Computed values

Cd5S3Se2 (space group R-3m) | hybrid DFT (HSE06) | formation energy from the elements: -0.63 eV per atom